First-principles data

With harmonic transition-state theory on optB88-vdW//rev-vdW-DF2, we obtain for the reaction Ru(C6H6)(chd)* → Ru(cyclo[CH2CHCHCHCHCH])(C6H6)* + H* on Ru(0001) precovered with 7.5 O per nm² (1.59 nm² cell, chd: 1,3-cyclohexadiene) (remark: the same calculation in rev-vdW-DF2 missed its lab check on clean surfaces' barriers; any barrier to entering the layer is left out; may be too fast, as any rise to the separated fragments isn't counted) a decadic logarithm of the reactive sticking coefficient at 300 °C in the absence of blocking by the layer of -1.8. Calculations on the reaction Mo(C6H6)2* → Mo(C6H6)* + C6H6* on Mo(110) precovered with 11.4 H per nm² (1.75 nm² cell) with harmonic transition-state theory on rev-vdW-DF2 (remark: this method missed its lab check on clean surfaces' barriers; any barrier to entering the layer is left out; DFT didn't follow the whole path; may be too fast, as any rise to the separated fragments isn't counted) yield a decadic logarithm of the reactive sticking coefficient at 300 °C in the absence of blocking by the layer of 0.0. Calculations on the reaction Cu(acac)2* → Cu(acac)* + acac* on Al-terminated θ-CuAl2(001) precovered with 15.9 Al per nm² (1.83 nm² cell, acac: acetylacetonate) with harmonic transition-state theory on r2SCAN+rVV10//rev-vdW-DF2 (remark: the same calculation in rev-vdW-DF2 missed its lab check on clean surfaces' barriers; the saddle is mainly another motion than the bond's breaking; may be too fast, as any rise to the separated fragments isn't counted) yield a log10 of the reactive sticking probability at 300 °C of 0.0. Calculations on *RhCl(PF₃)₂ → *Rh(PF₃)₂ + *Cl on Rh(111) predosed with hydrogen to 5.1 atoms nm⁻² (1.57 nm² of surface per periodic cell) with harmonic transition-state theory on r2SCAN+rVV10//rev-vdW-DF2 (remark: the same calculation in rev-vdW-DF2 missed its lab check on clean surfaces' barriers; the slab's lower magnetic state isn't used; may be too fast, as any rise to the separated fragments isn't counted) yield a decadic logarithm of the reactive sticking coefficient at 300 °C in the absence of blocking by the layer of 0.0. Calculations on the reaction Ni(Me-amd)2* → Ni(Me-amd)* + Me-amd* on Ni-terminated δ-Ni2Si(100) (axes b < a < c) precovered with 6.4 CH3 per nm² (1.57 nm² cell, Me-amd: N,N'-dimethylacetamidinate) with harmonic transition-state theory on r2SCAN+rVV10//rev-vdW-DF2 (remark: the same calculation in rev-vdW-DF2 missed its lab check on clean surfaces' barriers; the barrier may be too high, as the path starts above the reactants' lowest state; the saddle has no imaginary mode on a rigid slab; the surface itself rearranges; the layer rearranges into a higher form than its reference, and a lower one may exist; DFT didn't follow the whole path; the saddle is mainly another motion than the bond's breaking; may be too fast, as any rise to the separated fragments isn't counted) yield a decadic logarithm of the reactive sticking coefficient at 300 °C in the absence of blocking by the layer of -0.8. Calculations on the reaction Ir(EtCp)(cod)* → Ir(cyclo[CCH2CH2CHCHCH2CH2CH])(EtCp)* + H* on Ir(111) precovered with 0.6 (EtCp) per nm² (1.61 nm² cell, cod: 1,5-cyclooctadiene) with harmonic transition-state theory on RPBE//rev-vdW-DF2 (remark: any barrier to entering the layer is left out; may be too fast, as any rise to the separated fragments isn't counted) yield a decadic logarithm of the reactive sticking coefficient at 300 °C in the absence of blocking by the layer of -18.4. Calculations on the reaction HCl* → Cl* + H* on Si-terminated tetragonal MoSi2(112) precovered with 3.2 Cl per nm² (1.24 nm² of surface per periodic cell) with harmonic transition-state theory on RPBE//rev-vdW-DF2 (remark: any barrier to entering the layer is left out) yield a decadic logarithm of the reactive sticking coefficient at 300 °C in the absence of blocking by the layer of -5.0. Calculations on the reaction SiH3Br* → SiH3* + Br* on Si-terminated C54-TiSi2(111) precovered with 17.6 Si per nm² (1.36 nm² cell) with harmonic transition-state theory on RPBE//rev-vdW-DF2 (remark: the layer has a lower arrangement that the search missed; the surface itself rearranges; counts from the reactant's rearranged layer; the search may have missed a lower arrangement of the layer) yield a log10 of the reactive sticking probability at 300 °C of -10.8. Calculations on splitting of chemisorbed SiH₂I₂ into adsorbed SiH₂I and an iodine adatom on Si-terminated NbSi₂(101̄2) with harmonic transition-state theory on rev-vdW-DF2 (remark: this method missed its lab check on barriers; it probably has a faster way to split) yield a log10 of the reactive sticking probability at 300 °C of 0.0.